- L12 Co$_{3}$V, Re$_\text{V}$ center, 1 in 8: HSE06 density of states within about 0.4 eV of the Fermi energy 0.467 states/eV per atom
- Ti$_{4}$Si$_{3}$Ge [P2/m]: SCAN density of states within about 0.4 eV of the Fermi energy 0.531 states/eV per atom
- SiSn [Fmmm]: LDA density of states within about 0.4 eV of the Fermi energy 0.157 states/eV per atom
- Cu$_{2}$Si [P$\bar{6}$2m]: LDA density of states within about 0.4 eV of the Fermi energy 0.265 states/eV per atom
- Al$_{2}$Ni$_{6}$Y$_{3}$ [Im$\bar{3}$m], Zn$_\text{Al}$ center, 1 in 8: PBEsol density of states within about 0.4 eV of the Fermi energy 0.630 states/eV per atom
- AlIr$_{5}$ [Cmmm], Pt$_\text{Ir}$ center (site 1 of 3), 1 in 30: PBEsol density of states within about 0.4 eV of the Fermi energy 0.854 states/eV per atom
- In$_{6}$Pd$_{6}$Ca [Immm], Au$_\text{Pd}$ center (site 2 of 2), 8.33% Au: PBEsol density of states within about 0.4 eV of the Fermi energy 0.463 states/eV per atom
- Rh [Fm$\bar{3}$m]: HISS density of states within about 0.4 eV of the Fermi energy 0.827 states/eV per atom
- Al$_{7}$MgSr$_{2}$ [P$\bar{4}$m2]: r2SCAN density of states within about 0.4 eV of the Fermi energy 0.235 states/eV per atom
- La2AuCu4Si3 [C222], Sb substituting for Si (4-fold site), 1 in 9: r2SCAN density of states within about 0.4 eV of the Fermi energy 0.399 states/eV per atom
- rock-salt ScSe [Fm-3m]: optB88-vdW density of states within about 0.4 eV of the Fermi energy 0.641 states/eV per atom
- Al$_{3}$TiSc$_{4}$ [P4/mmm], neutral V$_\text{Sc}$ center, 32-atom cell: PBEsol density of states within about 0.4 eV of the Fermi energy 0.844 states/eV per atom, spin polarization P close to the Fermi level 10.85 %, total spin moment per cell 10.34 μ_B, max. atomic spin moment m$_{s}$ 1.641 μ_B
- Y$_{5}$CS$_{5}$ [P$\bar{1}$], neutral V$_\text{Y}$ center (site 3 of 3), 33-atom cell: PBEsol density of states within about 0.4 eV of the Fermi energy 0.064 states/eV per atom
- K3Mn2O8 [R-3m]: PBEsol density of states within about 0.4 eV of the Fermi energy 0.468 states/eV per atom, spin polarization P close to the Fermi level 56.15 %, max. atomic spin moment m$_{s}$ 0.368 μ_B
- Ta$_{5}$TiC$_{3}$ [R3], Mo$_\text{Ta}$ center (site 2 of 3), 1 in 20: mBEEF density of states within about 0.4 eV of the Fermi energy 0.417 states/eV per atom
- Y6NiIn2 [P-62m]: r2SCAN density of states within about 0.4 eV of the Fermi energy 1.223 states/eV per atom